Hf2TiS3Se3 in Cm, freestanding sheet, 2-layer / r2SCAN+D3(BJ) / ionization energy 5.9 eV